Computed values

BaCa₃Zn₄Sn₄ (No. 12) | PET-OMat-S (machine-learned potential) | volume per atom: 26.8 Å³/atom
Sc2PdGa3 (P63/mmc) | PET-OMat-S (machine-learned potential) | volume per atom: 17.5 Å³/atom
CuPdAu₇ (No. 149) | rMS-RPBEl | volume per atom: 16.3 Å³/atom
MgSn₃O₄ (No. 12) | r2SCAN+D3(BJ) | volume per atom: 17.2 Å³/atom
Hg₃CdTe₄ (No. 7) | Stillinger-Weber (force field) | volume per atom: 33.8 Å³/atom
RbTl2TaSe4 (I-42m) | PET-OMat-S (machine-learned potential) | volume per atom: 34.7 Å³/atom
LaNiAu2 (Cmcm) | r2SCAN+rVV10 | volume per atom: 19.4 Å³/atom
BaPbZr₂O₆ (No. 225) | r2SCAN | volume per atom: 14.6 Å³/atom
Ba₃As₂Bi (No. 189) | PET-OMAD-S (machine-learned potential) | volume per atom: 38.0 Å³/atom
Hf₃Zr₃Ir₄Cu₂ (No. 12) | r2SCAN | volume per atom: 17.4 Å³/atom
Mo₅Al₃ (No. 140) | EAM (force field) | volume per atom: 15.9 Å³/atom
SrYPd₂ (No. 6) | r2SCAN | volume per atom: 24.7 Å³/atom